First-principles data

| compound | system | functional | remark | average per-bond ICOHP of a 3-fold copper-coordinated sulfur adatom at an fcc site (S–Cu bonds) [eV] | mean ICOBI per S–Cu bond for S adsorbed in an fcc hollow and coordinated to 3 Cu |
|---|---|---|---|---|---|
| S adsorbed on clean Cu(111), coverage 6.1 nm⁻² | 0.66 nm² supercell | r²SCAN+rVV10 | from a provisional projection | -2.41 | 0.36 |